{"compound": "zinc-blende Si₀.₅Ge₀.₅", "system": "Rh at the Si position, 1-in-16 replacement", "method": "PBEsol", "remark": "doubtful: the moment doesn't fit the electron count, so bands are partly filled on this k-mesh", "net magnetic moment of the simulation cell (spin only) [μ_B]": 0.553, "largest atomic spin magnetic moment [μ_B]": 0.136}
{"compound": "Ca₂PbI₆", "space_group": "#162", "system": "neutral I vacancy, 27 atoms per supercell", "method": "LDA", "net magnetic moment of the simulation cell (spin only) [μ_B]": 1, "largest atomic spin magnetic moment [μ_B]": 0.507}
{"compound": "CaF2", "space_group": "Fm-3m", "system": "Nb substituting for Ca, 12.5% Nb", "method": "WC", "remark": "doubtful: a missing or small moment may come from starting with too little spin, or none", "net magnetic moment of the simulation cell (spin only) [μ_B]": 1, "largest atomic spin magnetic moment [μ_B]": 0.681}
{"compound": "K2P3", "space_group": "Fmmm", "system": "neutral P interstitial, 30-atom cell", "method": "r2SCAN", "net magnetic moment of the simulation cell (spin only) [μ_B]": 1, "largest atomic spin magnetic moment [μ_B]": 0.133}
{"compound": "Ga₄Al₃As₇", "space_group": "#1", "system": "Pb at the Al position (site 2 of 2), 1-in-6 replacement", "method": "LDA", "remark": "doubtful: the moment doesn't fit the electron count, so bands are partly filled on this k-mesh", "net magnetic moment of the simulation cell (spin only) [μ_B]": 0.636, "largest atomic spin magnetic moment [μ_B]": 0.058}
{"compound": "CaIrO3-type MgSiO₃", "system": "Pd at the Mg position, 1-in-12 replacement", "method": "r2SCAN+D3(BJ)", "net magnetic moment of the simulation cell (spin only) [μ_B]": 2, "largest atomic spin magnetic moment [μ_B]": 1.283}
{"compound": "KAg₂AlF₆", "space_group": "#148", "system": "Ca at the K position, 1-in-4 replacement", "method": "BEEF-vdW", "remark": "doubtful", "net magnetic moment of the simulation cell (spin only) [μ_B]": 0.405, "largest atomic spin magnetic moment [μ_B]": 0.016}
{"compound": "ordered Rb₁.₅K₀.₅AgP", "space_group": "#6", "system": "neutral K vacancy, 32 atoms per supercell", "method": "PBEsol", "net magnetic moment of the simulation cell (spin only) [μ_B]": 1, "largest atomic spin magnetic moment [μ_B]": 0.086}
{"compound": "Na₂LiScCl₆", "space_group": "#146", "system": "Sr at the Na position (site 2 of 2), 1-in-6 replacement", "method": "r2SCAN+rVV10", "net magnetic moment of the simulation cell (spin only) [μ_B]": 1, "largest atomic spin magnetic moment [μ_B]": 0.352}
{"compound": "NaSnGaF₆", "space_group": "#149", "system": "neutral F vacancy, 27 atoms per supercell", "method": "WC", "net magnetic moment of the simulation cell (spin only) [μ_B]": 1, "largest atomic spin magnetic moment [μ_B]": 0.475}
{"compound": "C3Se2Cl4", "space_group": "P21/m", "system": "neutral Cl vacancy (site 3 of 3), 36-atom cell", "method": "MGGAC", "net magnetic moment of the simulation cell (spin only) [μ_B]": 1, "largest atomic spin magnetic moment [μ_B]": 0.503}
{"compound": "P₂WO₈", "space_group": "#2", "system": "H at the O position (site 4 of 6), 1-in-32 replacement", "method": "rVV10", "remark": "doubtful: the cell isn't fully relaxed", "net magnetic moment of the simulation cell (spin only) [μ_B]": 0.331, "largest atomic spin magnetic moment [μ_B]": 0.067}
{"compound": "Sn2GeS2Se4", "space_group": "C2/m", "system": "Bi substituting for Sn, 1 in 6", "method": "vdW-DF2", "remark": "doubtful", "net magnetic moment of the simulation cell (spin only) [μ_B]": 0.001, "largest atomic spin magnetic moment [μ_B]": 0.000}
{"compound": "Co₇Cu", "space_group": "#225", "system": "neutral Co vacancy (next to 12 Co), 32 atoms per supercell", "method": "PBEsol", "remark": "doubtful", "net magnetic moment of the simulation cell (spin only) [μ_B]": 44.61}
{"compound": "Cs₂SeS₂", "space_group": "#36", "system": "neutral Cs vacancy (site 1 of 2), 40 atoms per supercell", "method": "HSE06", "net magnetic moment of the simulation cell (spin only) [μ_B]": 1, "largest atomic spin magnetic moment [μ_B]": 0.147}
{"compound": "ScAlO3 perovskite", "space_group": "Pnma", "system": "C substituting for O (site 1 of 2), 4.17% C", "method": "mBEEF", "net magnetic moment of the simulation cell (spin only) [μ_B]": 2, "largest atomic spin magnetic moment [μ_B]": 0.756}
{"compound": "zircon-type LuVO₄", "space_group": "#141", "system": "W at the Lu position, W doping level: 16.7%", "method": "PBEsol", "net magnetic moment of the simulation cell (spin only) [μ_B]": 1, "largest atomic spin magnetic moment [μ_B]": 0.367}
{"compound": "Ruddlesden–Popper Sr₃Ti₂O₇", "space_group": "#139", "system": "Ag at the Ti position, Ag doping level: 25%", "method": "AK13", "remark": "doubtful: the moment doesn't fit the electron count, so bands are partly filled on this k-mesh", "net magnetic moment of the simulation cell (spin only) [μ_B]": 0.876, "largest atomic spin magnetic moment [μ_B]": 0.295}
{"compound": "ordered Sc₀.₆₂₅In₀.₂₅Ga₀.₁₂₅N", "space_group": "#8", "system": "neutral In vacancy (site 2 of 2), 32 atoms per supercell", "method": "HLE16", "remark": "doubtful", "net magnetic moment of the simulation cell (spin only) [μ_B]": 2.997}
{"compound": "BaFe₂P₂O₈", "space_group": "#148", "system": "Ge at the P position, 1-in-8 replacement", "method": "PBEsol", "net magnetic moment of the simulation cell (spin only) [μ_B]": 33, "largest atomic spin magnetic moment [μ_B]": 3.543}
{"compound": "BaCuCrTe3", "space_group": "P21/m", "system": "neutral Te interstitial, 24-atom cell", "method": "LDA", "net magnetic moment of the simulation cell (spin only) [μ_B]": 12, "largest atomic spin magnetic moment [μ_B]": 3.152}
{"compound": "beta-HgS", "space_group": "F-43m", "system": "Mn substituting for Hg, 1 in 16", "method": "vdW-DF-cx", "net magnetic moment of the simulation cell (spin only) [μ_B]": 4.926, "largest atomic spin magnetic moment [μ_B]": 4.432}
{"compound": "ZrGe₂O₆", "space_group": "#15", "system": "vanadium at the Zr position, 1-in-4 replacement", "method": "r2SCAN+D3(BJ)", "net magnetic moment of the simulation cell (spin only) [μ_B]": 1, "largest atomic spin magnetic moment [μ_B]": 0.834}
{"compound": "CsAlTe₂", "space_group": "#5", "system": "I at the Te position (4-fold site), 1-in-16 replacement", "method": "HLE17", "net magnetic moment of the simulation cell (spin only) [μ_B]": 1, "largest atomic spin magnetic moment [μ_B]": 0.235}
{"compound": "Cs₃AuO", "space_group": "#194", "system": "neutral Cs vacancy, 30 atoms per supercell", "method": "Hartree-Fock", "net magnetic moment of the simulation cell (spin only) [μ_B]": 1, "largest atomic spin magnetic moment [μ_B]": 0.399}
{"compound": "KIBr2", "space_group": "R-3m", "system": "Te substituting for Br, 1 in 14", "method": "HLE16", "net magnetic moment of the simulation cell (spin only) [μ_B]": 1.026, "largest atomic spin magnetic moment [μ_B]": 0.627}
{"compound": "tetragonal perovskite SrHfO₃", "system": "Ta at the Hf position, Ta doping level: 25%", "method": "r2SCAN+rVV10", "remark": "doubtful: the moment doesn't fit the electron count, so bands are partly filled on this k-mesh", "net magnetic moment of the simulation cell (spin only) [μ_B]": 0.624, "largest atomic spin magnetic moment [μ_B]": 0.319}
{"compound": "FeSi", "space_group": "#221", "system": "Ag at the Fe position, Ag doping level: 12.5%", "method": "r2SCAN+SOC", "net magnetic moment of the simulation cell (spin only) [μ_B]": 3.313, "largest atomic spin magnetic moment [μ_B]": 0.782, "largest single-atom μ_orb (magnitude) [μ_B]": 0.009}
{"compound": "MgVI₄", "space_group": "#166", "system": "Sc at the Mg position, 1-in-4 replacement", "method": "r2SCAN+rVV10", "net magnetic moment of the simulation cell (spin only) [μ_B]": 13, "largest atomic spin magnetic moment [μ_B]": 2.825}
{"compound": "CdB₂GeO₆", "space_group": "#148", "system": "Be at the B position, 1-in-8 replacement", "method": "vdW-DF-cx", "net magnetic moment of the simulation cell (spin only) [μ_B]": 1, "largest atomic spin magnetic moment [μ_B]": 0.160}
{"compound": "Ga3VO7", "space_group": "R3m", "system": "Ge substituting for Ga, 1 in 9", "method": "r2SCAN", "net magnetic moment of the simulation cell (spin only) [μ_B]": 1}
{"compound": "ordered Mg₀.₂₅Zn₀.₇₅Se", "space_group": "#121", "system": "Ag at the Zn position (site 1 of 2), 1-in-12 replacement", "method": "PBEsol", "remark": "doubtful: the k-mesh, or the interpolation on it, may be too coarse", "net magnetic moment of the simulation cell (spin only) [μ_B]": 0.297, "largest atomic spin magnetic moment [μ_B]": 0.047}